DFT results

DFT-HSE06 predicts that V₂GaInO₈ [C2/m, No. 12] (remark: doubtful: it includes the strain energy of another functional's geometry) has a mixing enthalpy with respect to Cmcm InVO₄ and Cmcm GaVO₄ of -0.363 meV/atom.